Simulation summary

Q: What does DFT-LDA give for monoclinic Zn$_{2}$Hg$_{3}$BeS$_{6}$ (Cm)?
A: The harmonic average of the effective mass of holes over crystal directions is 0.175 m0.

Q: What does r2SCAN+D3(BJ) give for Sc2NbSbO8 (Cm)?
A: The harmonic average of the effective mass of holes over crystal directions is 6.303 m0.

Task: estimate the GGA-PBE result for NaLaZr2O6 (Amm2) (remark: doubtful: the cell isn't fully relaxed).
Answer: harmonic average of the effective mass of holes over crystal directions 1.472 m0

Q: What does revPBE give for YTaO4 (P-4m2) (remark: doubtful)?
A: The harmonic average of the effective mass of holes over crystal directions is 1.343 m0.

Task: estimate the PBEsol+D3 result for trigonal Zn$_{4}$S$_{3}$Te (P3m1).
Answer: harmonic average of the effective mass of holes over crystal directions 0.282 m0, G$_{VRH}$ 26.07 GPa, polycrystalline Young's modulus (Hill) 70.33 GPa, elastic tensor component C$_{11}$ 113.7 GPa and elastic tensor component C$_{12}$ 59.79 GPa

Task: estimate the GGA-PBEsol result for BaLaBiCl8 (C2) (-1% uniaxial strain along [010]).
Answer: harmonic average of the effective mass of holes over crystal directions 1.652 m0, strain energy 0.624 meV atom⁻¹ and longitudinal stress in uniaxial tension (+) or compression (−) -0.712 GPa

Task: estimate the GGA-PBEsol result for monoclinic MgBaTe$_{4}$ (P2$_{1}$/c) (remark: doubtful).
Answer: harmonic average of the effective mass of holes over crystal directions 0.417 m0

Task: estimate the r2SCAN+D3(BJ)-ATM result for hexagonal La2O3 (P-3m1) (+2% uniaxial strain along [1-100], other dimensions held) (remark: doubtful).
Answer: harmonic average of the effective mass of holes over crystal directions 1.918 m0

Q: What does r²SCAN give for a sheet of PbBi2Se4 (remark: doubtful)?
A: The harmonic average of the effective mass of holes over crystal directions is 0.327 m0.

Task: estimate the GGA-PBE result for BaPbHf2O6 (I4mm) (remark: doubtful).
Answer: harmonic average of the effective mass of holes over crystal directions 1.395 m0

Q: What does GGA-PBE give for tetragonal Hf$_{2}$CaPbO$_{6}$ (P4/mmm) (remark: doubtful)?
A: The harmonic average of the effective mass of holes over crystal directions is 1.483 m0.

Task: estimate the GFN1-xTB (tight binding) result for 4H-SiC (P63mc) (+1% uniaxial strain along [0001]).
Answer: harmonic average of the effective mass of holes over crystal directions 1.013 m0, strain energy 1.478 meV atom⁻¹ and longitudinal stress in uniaxial tension (+) or compression (−) 4.195 GPa
Measurements on unstrained SiC (4H, P63mc) find a hole mass of 1 m_e (density-of-states).